Calculated properties

With r2SCAN on HSE06 geometries, we obtain for the Nb_{Hf}–Y_{Hf} center in monoclinic HfO2 [P2_1/c] (charge +1, spin 1/2, about C1 symmetry) a spin population summed over all Hf atoms of -0.05 electrons, a spin population summed over all Nb atoms of 0.00 electrons, a spin population summed over all O atoms of 1.05 electrons and a spin population summed over all Y atoms of -0.01 electrons.